{"formula": "an isolated pair of neutral S and Pd atoms", "case": "lowest electronic state found, relative to the separate atoms", "xc": "scalar-relativistic r²SCAN", "remark": "not checked against measurements", "pair interaction energy at an interatomic distance of 0.25 Å [eV]": 7913.9, "pair interaction energy at an interatomic distance of 0.3 Å [eV]": 5247.9, "pair interaction energy at an interatomic distance of 0.35 Å [eV]": 3647.4, "pair interaction energy at an interatomic distance of 0.4 Å [eV]": 2548.9, "pair interaction energy at an interatomic distance of 0.45 Å [eV]": 1823.1, "pair interaction energy at an interatomic distance of 0.5 Å [eV]": 1339.2}